DFT results

Ti3CN2 (Cmmm)
functional: PET-MAD-S 1.6 (machine-learned potential)
lowest zone-centre optic mode frequency (negative when imaginary): 198.3 cm-1

AlInO3 (R3c)
functional: MACE-MPA-0 (machine-learned potential)
lowest zone-centre optic mode frequency (negative when imaginary): 139.5 cm-1